DFT results

Formula & Space group & System & Theory & Remark & Result \\
\hline
ZnBi & Pbca & +4.5% biaxial strain in the (001) plane, other dimensions held & DFT (PBEsol) & - & mean nearest-neighbour distance 2.744 angstrom; minimum first-shell coordination distance d_min of Bi 2.813 angstrom; maximum first-shell Bi–neighbour separation r_max 3.061 angstrom \\
monoclinic CdZnNb₂S₇ & C2 & +1.5% biaxial strain parallel to (001), zero out-of-plane strain & optB88-vdW & doubtful & effective mass of electrons 1.29 m₀ \\
rhombohedral ordered AlSe₀.₅S₀.₅ & R3m & - & DFT (LDA) & - & heat of formation -0.81 eV atom⁻¹ \\
monoclinic TiPt₂CoSi₄ & Pm & +0.75% [010] uniaxial strain & DFT (r2SCAN) & - & near-Fermi-level density of states (DOS, window half-width ≈ 0.2 eV) 0.286 states/eV per atom \\
orthorhombic SbSBr & Pnma & +2.4% isotropic strain within the (100) plane & PBE+D3(BJ) & - & mh* (harmonic average over directions) 0.825 m₀; strain energy per atom 4.233 meV atom⁻¹; mean biaxial stress (tension positive) 1.054 GPa \\
rhombohedral TiCoNiSi₃ & R3m & - & PET-OMat-S (machine-learned potential) & - & elastic stiffness constant C44 65.80 GPa; Poisson's ratio (Hill) 0.325; polycrystalline longitudinal elastic wave velocity vl 6.792 km s⁻¹; aggregate shear-wave velocity VS 3.460 km s⁻¹; Debye characteristic temperature from elastic data 481.5 K \\
hexagonal TaMoS₄ & P-6m2 & - & DFT (r2SCAN) & - & near-Fermi-level density of states (DOS, window half-width ≈ 0.2 eV) 0.382 states/eV per atom \\
trigonal NbMo₂ & P-3m1 & +2.4% isotropic strain within the (0001) plane & DFT (r2SCAN) & doubtful & average band velocity magnitude at EF 7.502 10⁵ m/s; strain energy per atom 17.46 meV atom⁻¹ \\
trigonal HfZrSnO₆ & P3m1 & at a pressure of 10 GPa & DFT (PBE) & - & (V − V0)/V0 -4.080 % \\
TaHf2NbSi4 & Pmmm & - & PBE+rVV10L & - & calculated bandgap 0.00 eV \\
hexagonal Nb₃CN₂ & P-6m2 & -3% isotropic strain within the (0001) plane & PET-OMat-S (machine-learned potential) & - & mean atomic volume 10.8 Å³/atom \\
monoclinic Mg₅ZnO₆ & C2/m & - & DFT (r2SCAN) & - & calculated minimum direct band gap 4.472 eV \\